Simulation summary

According to ωB97M-V//r2SCAN+rVV10, adsorbed NF3 on fluorinated monoclinic-phase HfO2(001) with a bridging F density of 7.6 nm⁻² (not dissociated, surface concentration 0.95E14 cm-2) (remark: not checked against measurements; one of several forms of this termination; the surface is metastable, as it has a lower form; at best metastable, as a reacted form is lower in r2SCAN+rVV10) has a ΔE_ads (negative means binding) of -0.52 eV. According to optB88-vdW//rev-vdW-DF2, AlH2F adsorbed on Al-terminated Al3Ti(110) (remark: the same calculation in rev-vdW-DF2 missed its lab check) has a binding energy to the surface (negative if bound) of -1.80 eV and an E_form (ref. Al(s), HF(g), H2(g)) of -2.47 eV. According to RPBE//rev-vdW-DF2, NHNH on the (10-15) surface of ruthenium (remark: the same calculation in rev-vdW-DF2 missed its lab check) has a binding energy to the surface (negative if bound) of -2.08 eV and a formation energy ΔE_f with respect to gaseous NH3 and H2 of 1.17 eV. According to RPBE-D3//r2SCAN+rVV10, ZrCl4 adsorbed on Cl-terminated Si(111), with one Cl on each top Si atom (not dissociated, surface concentration 0.87E14 cm-2) (remark: not checked against measurements) has a ΔE_ads (negative means binding) of -0.31 eV. At the rev-vdW-DF2 level, MeSO3H adsorbed on TiN(111), with a full layer of NH in the places of the next N (not dissociated, surface concentration 1.08E14 cm-2) (remark: not checked against measurements; an idealized termination; at best metastable, as a reacted form is lower in r2SCAN+rVV10) shows a ΔE_ads (negative means binding) of -0.67 eV. According to CCSD(T)-corrected RPA+rSE//r2SCAN+rVV10, HF on am-SiO2 with a surface Si-CH3 concentration of 4.1×10¹⁴ cm⁻² (not dissociated, surface concentration 0.69E14 cm-2) (remark: not checked against measurements; one small patch, and a learned potential made the glass) has a ΔE_ads (negative means binding) of -0.38 eV. According to HSE06-D3//r2SCAN+rVV10, TiI4-adsorbed hydroxylated m-ZrO2 (-111) surface, 4.5 bridging OH groups/nm² (not dissociated, surface concentration 0.75E14 cm-2) (remark: not checked against measurements; a bond of the surface opens) has a ΔE_ads (negative means binding) of -3.55 eV. At the ωB97M-V//r2SCAN+rVV10 level, NbCl5/fluorinated α-Al2O3(0001) (15.3 bridging F nm⁻²) (not dissociated, surface concentration 0.73E14 cm-2) (remark: not checked against measurements) shows a ΔE_ads (negative means binding) of -0.44 eV. At the RPBE//rev-vdW-DF2 level, H2 on the (211) surface of iridium (remark: the same calculation in rev-vdW-DF2 missed its lab check; some starts fell apart, so it may be short-lived) shows a binding energy to the surface (negative if bound) of 0.02 eV. According to RPBE//rev-vdW-DF2, CF4 adsorbed on Mo(110) (remark: the same calculation in rev-vdW-DF2 missed its lab check) has a binding energy to the surface (negative if bound) of 0.07 eV and a formation energy referenced to gas-phase HF, CH4 and H2 of 3.04 eV. According to ωB97M-V//r2SCAN+rVV10, Ti(NMe2)4 adsorbed on hydroxylated hexagonal La2O3(0001), with 10.0 OH per nm² (not dissociated, surface concentration 0.83E14 cm-2) (remark: not checked against measurements; one of several forms of this termination; the surface is metastable, as it has a lower form) has a ΔE_ads (negative means binding) of -1.22 eV. According to optB88-vdW//rev-vdW-DF2, RhCp(CO)2 adsorbed on Rh(111) precovered with 12.7 H per nm² (slab area 1.57 × 10⁻¹⁴ cm² per cell) (remark: the same calculation in rev-vdW-DF2 missed its lab check on clean surfaces) has a binding energy to the surface (negative if bound) of -2.59 eV.